formula & case & functional & remark & E_final − E_initial (relaxed slab + outgoing species at rest vs. untouched slab + free projectile) [eV] \\
\hline
Si(100)-(2×1) with F-saturated dimers (1 F on each dimer Si) & one impact of a neutral 25 eV Ar atom, incident along the normal, aimed at a point 0.1 Å from the highest Si atom, on a line that passes 0.59 Å from F 1.5 Å above the top and 0.10 Å from Si at the top, slab at 0 K & RPBE on r2SCAN geometries & not checked against measurements; one trajectory, not a mean & 3.03 \\